First-principles data

gallium(III) nitride, point defect Ce_Ga, charge +1, no free-carrier scattering, 1e20 defects/cm³, averaged over directions by r2SCAN + T-matrix and Boltzmann transport (remark: this method missed its lab check on dopants that give free carriers; the defect's scattering is probably a little low) → lattice thermal conductivity (T = 300 K, boundary mean free path Λb = 20 nm) 16.3 W m⁻¹ K⁻¹, lattice thermal conductivity (T = 300 K, boundary mean free path Λb = 100 nm) 34.7 W m⁻¹ K⁻¹, lattice thermal conductivity (T = 300 K, boundary mean free path Λb = 1000 nm) 57.1 W m⁻¹ K⁻¹
all-amorphous Al2O3-on-InGaZnO4 stack, Sn on Ga's site with added H (charge +2; 2.0 Å into the amorphous InGaZnO4 from the interface; nearest its centre are O at 1.5 Å, O at 1.7 Å and H at 1.8 Å) in a stack by PBEsol on HSE06 geometries (remark: atoms' shifts narrowly missed their lab check; one small model of the interface; includes a wider rearrangement of the stack) → defect-induced initial-state Ga 2p core-level shift for one atom 3.1 Å from the defect center 0.40 eV, defect-induced initial-state O 1s core-level shift for one atom 3.1 Å from the defect center 0.79 eV, defect-induced initial-state Ga 2p core-level shift for one atom 3.2 Å from the defect center 0.77 eV, defect-induced initial-state O 1s core-level shift for one atom 3.3 Å from the defect center 0.66 eV, defect-induced initial-state Al 2p core-level shift for one atom 3.4 Å from the defect center 0.53 eV, defect-induced O 1s XPS binding energy shift in the initial-state approximation for the one atom of the lower-valued of 2 types located 3.6 Å from the center of the defect 0.18 eV
wurtzite GaN alloyed with Zn and Zr at 16.7% and 16.7% of the cation sites, respectively, (0001) film at +2% biaxial strain, one quasi-random Ga32Zn8Zr8N48 cell, uniform polarization reversal through the layered hexagonal structure by r2SCAN+rVV10 (remark: not checked against measurements) → activation barrier for ferroelectric switching 278.5 meV per formula unit, energy of the switched state relative to the initial state, with the dopant sites unchanged -3.3 meV per formula unit, half the switched polarization along c 111.6 μC/cm²
dissociation step AlH(CH3)2(a) → AlH(CH3)(a) + CH3(a) on the Al-terminated Al3Ti(110) slab with extra Al preadsorbed at an areal density of 17.1 nm⁻², 1.4 nm² cell by rev-vdW-DF2 (remark: this method puts whole depositions too far uphill) → reaction energy E_rxn, non-interacting separate adsorbates 0.17 eV